Q: What does GGA-PBEsol give for MgZn2O3 in P3m1 (remark: doubtful)?
A: The average high-frequency dielectric constant is 4.325 and the directionally averaged long-wavelength refractive index is 2.080.

Q: What does HSE give for hexagonal Cu₂GaFeO₄ (copper gallium iron oxide) in #187 (shear strain of +0.75% between the [11̄00] and [0001] directions)?
A: The max. atomic spin moment ms is 4.172 μB, the strain energy per atom is 0.052 meV atom⁻¹ and the shearing stress (τ) is 0.197 GPa.